Simulation summary

r2SCAN run on rhodium (space group Fm-3m), In_{Rh} defect finished: defect relaxation volume (216-site supercell) = 5.6 Å³, distance from the point-defect atom to the closest rhodium atom = 2.74 angstrom, QTAIM charge of the In defect atom = 0.82 e